Calculated properties

optB88-vdW//r²SCAN+rVV10 run on bare W(110), tetrakis(dimethylamido)molybdenum adsorbed on a full inhibitor layer of (dimethylamino)trimethylsilane (bound by SiMe3(NMe2) → SiC5H14N* + ½ H2; 2.0 per nm²), 1.48 nm² cell (remark: not checked against measurements) finished: adsorption energy of the intact molecule, negative when bound = -0.81 eV